{"compound": "Si: the Si(001) surface with 1 B and 2 Si added, structure 16b41f", "method": "PBEsol", "ΔE vs. initial structure [eV]": -2.40}